crystal; space group; case; functional; remark; formation energy from the elements [eV atom⁻¹]
GeBiSbTe4; -; isolated sheet; LAK; doubtful: it includes the strain energy of another functional's geometry; -0.02
spinel CdY2Se4; Fd-3m, #227; -; GGA-PBEsol; -; -1.50
BiGa3Hg3Li; P4mm, #99; -; GGA-PBEsol; -; -0.06
ZnMgO2; Fd-3m, #227; -; r2SCAN meta-GGA; -; -2.30
CaBaF2I2; R3m, #160; -; LAK; doubtful: it includes the strain energy of another functional's geometry; -3.00
AuSbO2; R-3m, #166; -; GGA-PBE; doubtful; -0.36
TiHf3N4; Pm-3m, #221; -; GGA-PBEsol; -; -1.87
Li4GeO4; Cmcm, #63; -; vdW-DF-cx; doubtful: it includes the strain energy of another functional's geometry; -2.06
antiperovskite CdCNi3; -; -; LAK; doubtful: it includes the strain energy of another functional's geometry; 0.09
BiLiCa; P4/nmm, #129; -; PET-OMat-S (machine-learned potential); -; -0.78
Ag3LaSi2; P6/mmm, #191; -; GGA-PBEsol; -; -0.19
WHfEuAgO6; F-43m, #216; -; r2SCAN meta-GGA; doubtful: it includes the strain energy of another functional's geometry; -2.64
Sb2Ga3AlP6; P1, #1; -; GGA-PBE; -; -0.16
Nb3AsP2; Cm; Cm order with 42% unlike pairs; GGA-PBEsol; -; -0.98
VSmP4; Pbam, #55; -; GGA-PBE; -; -0.53
Co3Bi2S2; C2/m; -; SevenNet-0 (machine-learned potential); -; -0.23
Na2WSe4; Fd-3m; -; GGA-PBE; -; -0.61
FeCSe3; R-3c; -; revTPSS; doubtful: it includes the strain energy of another functional's geometry; 0.35
CsGeI3; Pnma, #62; -; r²SCAN+rVV10; doubtful: it includes the strain energy of another functional's geometry; -1.16
Zr2Mo3C3Sn2; P3m1, #156; -; rev-vdW-DF2; -; 0.45
MoZrCN; R3m, #160; -; GGA-PBE; -; -0.75
Ni21V2B6; Fm-3m, #225; -; GGA-PBE; -; -0.28
Hf2Co3Al; P63/mmc; -; GGA-PBE; -; -0.49
defect chalcopyrite Ga2CdSe4; -; -; PET-OMAD-S (machine-learned potential); -; -0.59